Computed values

compound, symmetry, case, theory, cleavage energy [J/m2]
ordered W0.5Mo0.5Te2, Pmn21, "two-dimensional (2D) nanosheet, 2-layer slab", PBE+D3(BJ), 0.6
vanadium(IV) sulfide, P-3m1, "two-dimensional (2D) nanosheet, 3-layer slab", LDA, 0.3
4H-SnS2, P63mc, "sheet, 2 layers", PBE+D3(BJ), 0.3
gallium monotelluride, R3m, "two-dimensional (2D) nanosheet, 2-layer slab", PBE+D3(BJ), 0.3
molybdic anhydride-II, P21/m, "two-dimensional (2D) nanosheet, layer number N = 1", rev-vdW-DF2, 0.3
Ga3SeS2, C2/m, "sheet, 1 layer", PET-OMat-S+D3(BJ) (machine-learned potential), 0.3
WSeS, C2/m, "sheet, 3 layers", MACE-MPA-0+D3(BJ) (machine-learned potential), 0.5
WMoS2Se2, Pm, "sheet, 1 layer", r²SCAN+D3(BJ), 0.5
Ga2TeSe, P63mc, "sheet, 1 layer", r²SCAN+D3(BJ), 0.3
ScInSe3, P3m1, "two-dimensional (2D) nanosheet, 2-layer slab", r²SCAN+D3(BJ), 0.5
ordered W0.5Mo0.5O3, Amm2, "two-dimensional (2D) nanosheet, 2-layer slab", rev-vdW-DF2, 0.3
boron nitride, Fmm2, "two-dimensional (2D) nanosheet, 2-layer slab", rev-vdW-DF2, 0.4